Computed values

nickel aluminum phosphide (NiAlP) (No. 216) | HISS | DOS within ~0.2 eV of E_F: 0.081 states/eV per atom | VRH shear modulus G: 54.75 GPa | aggregate Young's modulus Y (VRH): 147.9 GPa | c11: 200.2 GPa | c12: 147.0 GPa | c44: 88.48 GPa